First-principles data

According to r2SCAN meta-GGA, Ac4AsTe3 [Cmmm, orthorhombic] has a net magnetic moment μ of 0.00 Bohr magnetons per atom.

According to r2SCAN meta-GGA, HfNb2C3 [P-3m1, trigonal] has an enthalpy of formation of -0.80 eV/atom.

According to r2SCAN meta-GGA, V7Mo [R-3m] has a bulk modulus K of 166 GPa.

At the r2SCAN meta-GGA level, the BaCu4As2 (11-26) surface [R-3m, rhombohedral] shows a work function φ of 3.50 eV.

At the r2SCAN meta-GGA level, the (111) surface of Hf3Zn3C [Fd-3m] (remark: on the Hf side of (111), with the saddle 0.89 eV below the gas) shows a r2SCAN H2O(g) dissociative chemisorption barrier of 0.00 eV.

At the r2SCAN meta-GGA level, SnIrSe [P21/c, monoclinic] shows a modulus of rigidity of 80 GPa and a Young modulus of 199 GPa.

At the DD-RSH-CAM with spin-orbit coupling level, Cd3Zn8SnTe12 [P1, triclinic] shows a computed E_gap of 1.43 eV.

According to r2SCAN meta-GGA, a neutral V_N center in UHf2N4 [Cmcm, orthorhombic] has a vacancy-induced Δμ_tot of 0.98 μ_B.